First-principles data

Calculations on SrAl2O4 in C2 with hybrid DFT (HSE06) yield a high-frequency dielectric constant ε_∞ of 2.68, a refraction index of 1.64, a n_max − n_min of 0.022, a reflectance R (hν < E_g) of 0.058 and an electronic polarizability α_e of 8.26 Å³ per formula unit. In experiments on SrAl2O4 (P21), the refractive index is 1.649 (at 589 nm, least principal value).

With hybrid DFT (HSE06), we obtain for Ca₂GeB₂O₇ in P4̄2₁m a high-frequency dielectric constant ε_∞ of 3.01, a refraction index of 1.74, a n_max − n_min of 0.032, a reflectance R (hν < E_g) of 0.072 and an electronic polarizability α_e of 12.1 Å³ per formula unit.

Calculations on half-Heusler MgNiSb with DFT (r2SCAN) yield a Tc with μ* = 0.10 of 0.00 K and a Tc with μ* = 0.16 of 0.00 K.

Calculations on YSc₅N₆ in C2/m with HSE06 + SOC yield an electrical conductivity per relaxation time σ/τ of the undoped material in its most conductive direction at 600 K of 0.00089 ×10¹⁸ per Ω m s, an electrical conductivity per relaxation time σ/τ of the undoped material in its most conductive direction at 900 K of 0.036 ×10¹⁸ per Ω m s, a second-largest principal value of intrinsic σ/τ at 600 K of 0.00089 ×10¹⁸ per Ω m s, a second-largest principal value of intrinsic σ/τ at 900 K of 0.036 ×10¹⁸ per Ω m s, a relaxation-time-normalized conductivity at 600 K (undoped, third-highest principal value) of 0.00088 ×10¹⁸ per Ω m s and a relaxation-time-normalized conductivity at 900 K (undoped, third-highest principal value) of 0.036 ×10¹⁸ per Ω m s.

Calculations on CsYHgSe₃ in Cmcm with r2SCAN+rVV10 yield a specific heat at constant volume at 298 K of 0.221 J/(g K).

Calculations on p-type transport in ordered Hf₀.₇₅Ti₀.₂₅O₂ in P1̄ with r2SCAN + SOC yield a thermoelectric power at 300 K and a carrier density of 1e+18 cm⁻³ of 690 μV/K, a thermoelectric power at 300 K and a carrier density of 1e+19 cm⁻³ of 492 μV/K, a thermoelectric power at 300 K and a carrier density of 1e+20 cm⁻³ of 296 μV/K and a thermoelectric power at 300 K and a carrier density of 1e+21 cm⁻³ of 112 μV/K.

With PBEsol + SOC, we obtain for HfNb15 in Pm-3m a TCR at 300 K of 0.35 % per K, a volume resistivity at 77 K of 5.3 μΩ·cm, a 8 nm wire resistivity at 300 K along the best of three axes of 37 μΩ·cm, a current-weighted electron mean free path at 300 K of 1.9 nm, a Drude lifetime τ_D at T = 300 K of 3.1 fs and a κ_e (Wiedemann–Franz, 300 K) of 25 W m⁻¹ K⁻¹.

Calculations on CaPd₅ in P6/mmm with DFT (r2SCAN) yield an electron–phonon coupling constant λ of 0.44, a relative contribution of the three lowest phonon branches to λ of 40 %, a SC transition temperature (Tc) of 0.35 K, a T_c^aniso of 0.45 K, a Tc (McMillan) of 0.40 K and a superconducting transition temperature from the Allen–Dynes formula of 0.41 K.